Simulation summary

| formula | space group | system | theory | remark | result |
|---|---|---|---|---|---|
| PrNi4Cd | F-43m | (100) surface, ending in Cd over 2 Ni | r2SCAN | - | WF 4.23 eV |
| Sr3Al3Ge2SbO14 | P321 | substitutional N impurity at the O site, Wyckoff position 6g (0.16, 0.7, 0.33) | r2SCAN with HSE06 band edges | - | zero-phonon energy for electron capture at a centre of charge 0 2.88 eV; structural relaxation energy after a defect of charge 0 captures an electron 1.36 eV; mean energy of the phonons coupled to electron capture by a center of charge 0 60 meV; Huang–Rhys factor S (lower bound, electron capture, q = 0) 22.7; classical electron capture barrier ΔEb (initial charge 0) 0.43 eV; PL peak position for radiative electron capture by the 0 charge state 1.53 eV |
| CsCl-type LaHg | Pm-3m | (100) surface, ending in half a plane of Hg over La | r2SCAN | - | surface formation energy 0.99 J/m2 |
| pyrite-type nickel disulfide | - | neutral S vacancy, S-rich regime | r2SCAN | - | formation energy E_f 1.69 eV |
| (201)-oriented tetragonal gadolinium molybdate surface | - | terminated by O (out of 3 O), with O, O, Gd, 2 O (out of 3 O) and O beneath, from the bulk band edges | HSE06 | - | VBM depth below vacuum 8.81 eV |
| ZnAl2S4 | Fd-3m | (311) surface, ending in half a plane of Al over 3 S | r2SCAN | - | occupied surface-state level above the bulk VBM 0.99 eV; isotropic part of the surface stress tensor (positive for tension) 0.3 N/m |
| CdZn2Te3 | Cc | self-trapped hole polaron | r2SCAN+rVV10 | no self-trapped carrier was found | trapping energy E_trap 0.00 eV |
| Sr3Co(CN)3 | P63/m | substitutional O impurity at the N site | r2SCAN with HSE06 band edges | - | number of unpaired electrons in the +1 charge state 0.00; number of unpaired electrons in the 0 charge state 1; number of unpaired electrons in the -1 charge state 0.00 |